Calculated properties

According to HSE06 on r²SCAN geometries, an O atom (bonded to 3 In at 2.02 to 2.11 Å) in amorphous oxide with a metal composition of In:Ga:Zn = 3:1:1 (non-defective cell, melt-quench realization 7) (remark: such values missed their lab check; a learned potential made the glass) has a ¹⁷O C_Q of 5.32 MHz.

At the LAK on r²SCAN geometries level, an O atom (bonded to 2 In and 1 Ga; 3.35 Å from the defect) at an O vacancy holding one H (charge +1; as H on metal; the missing O was bonded to 1 In and 2 Ga; nearest metals Ga at 1.7 Å, Ga at 2.1 Å, In at 2.5 Å, Ga at 3.0 Å and Zn at 3.6 Å) in amorphous oxide with a metal composition of In:Ga:Zn = 3:2:1 (remark: such values missed their lab check; a learned potential made the glass) shows a ¹⁷O C_Q of 5.33 MHz.

At the r2SCAN meta-GGA level, an O atom (bonded to 1 In and 2 Ga; 3.92 Å from the defect) at interstitial H (charge -1; as H on metal; nearest metals In at 1.9 Å, In at 1.9 Å, In at 2.8 Å, Ga at 3.0 Å and Ga at 3.1 Å) in amorphous oxide with a metal composition of In:Ga:Zn = 2:3:1 (remark: such values missed their lab check; a learned potential made the glass; usually not the lowest form at this charge; includes a lasting rearrangement of the glass) shows a ¹⁷O C_Q of 5.61 MHz and a quadrupolar asymmetry parameter ηQ of 0.07.

At the HSE06 on r²SCAN geometries level, an O atom (bonded to 1 In and 2 Ga; 3.29 Å from the defect) at interstitial H (charge -1; as a hydroxyl; nearest metals Ga at 2.3 Å, Ga at 2.4 Å, Ga at 2.6 Å, Ga at 3.0 Å and In at 3.3 Å) in In-Ga-O in the amorphous phase (In:Ga at. ratio 1:2) (remark: such values missed their lab check; a learned potential made the glass; metals trap two of the electrons, and in HSE06 such forms are almost never as stable as charge +1) shows a ¹⁷O C_Q of 4.77 MHz.